* O_i in amorphous InGaZnO₄ with a low mass density of 5.24 g/cm³, at a site where it rests at charge 0 as a peroxide ion, with O bonded to Zn at 1.96 Å, Zn at 2.10 Å, In at 2.23 Å, and O bonded to Zn at 2.01 Å, In at 2.32 Å: r2SCAN (remark: a learned potential made the glass; not checked against measurements, and a related check on crystals missed; a single hole may be bound too weakly; one site in one model; a lower form exists) E_CBM - E(−2/−1) 1.18 eV, E(−2/−1) - E_VBM 0.37 eV